{"compound": "La2SnTe", "space_group": "I41/amd", "system": "(105) surface", "method": "r2SCAN+rVV10", "work function Φ [eV]": 3.41}
{"compound": "Ir4Al", "space_group": "I4/m", "system": "(121) surface", "method": "DFT (r2SCAN)", "work function Φ [eV]": 5.21}
{"compound": "Sr3CuAu2", "space_group": "Pnma", "system": "(201) surface", "method": "r2SCAN+rVV10", "work function Φ [eV]": 3.03}
{"compound": "Zr2Fe3Si", "space_group": "P63/mmc", "system": "(11-20) surface", "method": "DFT (r2SCAN)", "work function Φ [eV]": 4.05}
{"compound": "AsTe", "space_group": "Fm-3m", "system": "(210) surface", "method": "r2SCAN+rVV10", "work function Φ [eV]": 4.44}
{"compound": "Nb3O", "space_group": "R-3c", "system": "(10-11) surface", "method": "DFT (r2SCAN)", "work function Φ [eV]": 3.63}
{"compound": "antiperovskite Nd3AlC", "system": "(110) surface", "method": "DFT (r2SCAN)", "work function Φ [eV]": 2.21}
{"compound": "TaWSi4", "space_group": "P4/mmm", "system": "(110) surface", "method": "DFT (r2SCAN)", "work function Φ [eV]": 4.16}
{"compound": "AgAu5", "space_group": "C2/m", "system": "(13-1) surface", "method": "DFT (r2SCAN)", "work function Φ [eV]": 5.04}
{"compound": "Ti4BN2", "space_group": "C2/m", "system": "(001) surface", "method": "DFT (r2SCAN)", "work function Φ [eV]": 3.37}
{"compound": "GdRh2", "space_group": "Fd-3m", "system": "(331) surface", "method": "DFT (r2SCAN)", "work function Φ [eV]": 3.48}
{"compound": "Ni5SiB", "space_group": "P4/mmm", "system": "(101) surface", "method": "DFT (r2SCAN)", "work function Φ [eV]": 4.33}